Within DFT-r2SCAN, AuPt [R-3m] is found to have a theoretical band gap of 0.0 eV. In the lab, Au0.5Pt0.5 (alloy) shows a band gap of 0 eV (metallic, no gap). ZrH2Cl6 [C2/c] was studied in DFT-HSE06, where its theoretical band gap equals 4.7 eV. ZrNpRb2O6 [Fm-3m] was studied in DFT-HSE06, where its theoretical band gap equals 3.6 eV. In2MnSbSe6 [C2/c] was studied in DFT-HSE06, where its theoretical band gap equals 0.0 eV. AlZn2Pt4Y [R-3m] was studied in DFT-r2SCAN, where its theoretical band gap equals 0.0 eV. TiCrCuS4 [Imma] was studied in DFT-HSE06, where its theoretical band gap equals 0.3 eV. Ac2H5 [I41/amd] was studied in DFT-HSE06, where its theoretical band gap equals 0.0 eV. Pu2YRb3Te6 [C2/m] was studied in DFT-HSE06, where its theoretical band gap equals 2.0 eV. ThTlCsCl6 [P-31c] was studied in DFT-HSE06, where its theoretical band gap equals 4.9 eV. cubic SnRb2I6 was studied in DFT-HSE06, where its theoretical band gap equals 0.7 eV. CuLi2H3 [C2/c] was studied in DFT-r2SCAN, where its theoretical band gap equals 2.0 eV. Rb2MgUTe4 [P2/m] was studied in DFT-HSE06, where its theoretical band gap equals 1.6 eV.